DFT results

Formula, System, Theory, Result
an isolated pair of neutral Mo and Te atoms, "lowest electronic state found, spin-unrestricted", scalar-relativistic r2SCAN, mean-square total spin ⟨S²⟩ at a distance of 2.4 Å 6.34
isolated neutral Br–Pd atom pair, "lowest-lying state found, unrestricted orbitals", scalar-relativistic r2SCAN, mean-square total spin ⟨S²⟩ at a distance of 2.2 Å 0.75
isolated neutral As–Sb atom pair, "lowest-lying state found, unrestricted orbitals", scalar-relativistic r2SCAN, mean-square total spin ⟨S²⟩ at a distance of 2.2 Å 0.00
an isolated pair of neutral Si and Tc atoms, "lowest electronic state found, spin-unrestricted", scalar-relativistic r2SCAN, mean-square total spin ⟨S²⟩ at a distance of 1.1 Å 0.76; mean-square total spin ⟨S²⟩ at a distance of 1.2 Å 0.79; mean-square total spin ⟨S²⟩ at a distance of 1.3 Å 0.77; mean-square total spin ⟨S²⟩ at a distance of 1.4 Å 0.94; mean-square total spin ⟨S²⟩ at a distance of 1.5 Å 3.78; mean-square total spin ⟨S²⟩ at a distance of 1.6 Å 3.79
isolated neutral Ti–Mn atom pair, "lowest-lying state found, unrestricted orbitals", scalar-relativistic r2SCAN, mean-square total spin ⟨S²⟩ at a distance of 1.1 Å 0.75; mean-square total spin ⟨S²⟩ at a distance of 1.2 Å 0.75; mean-square total spin ⟨S²⟩ at a distance of 1.3 Å 0.75; mean-square total spin ⟨S²⟩ at a distance of 1.4 Å 0.75; mean-square total spin ⟨S²⟩ at a distance of 1.5 Å 0.76; mean-square total spin ⟨S²⟩ at a distance of 1.6 Å 1.26
isolated neutral Zr–Ag atom pair, "lowest-lying state found, unrestricted orbitals", scalar-relativistic r2SCAN, mean-square total spin ⟨S²⟩ at a distance of 2.2 Å 3.77; mean-square total spin ⟨S²⟩ at a distance of 2.4 Å 3.77
an isolated pair of neutral P and As atoms, "lowest electronic state found, spin-unrestricted", scalar-relativistic r2SCAN, mean-square total spin ⟨S²⟩ at a distance of 0.5 Å 2.00; mean-square total spin ⟨S²⟩ at a distance of 0.6 Å 2.00; mean-square total spin ⟨S²⟩ at a distance of 0.7 Å 0.00; mean-square total spin ⟨S²⟩ at a distance of 0.8 Å 0.00; mean-square total spin ⟨S²⟩ at a distance of 0.9 Å 0.00; mean-square total spin ⟨S²⟩ at a distance of 1 Å 0.00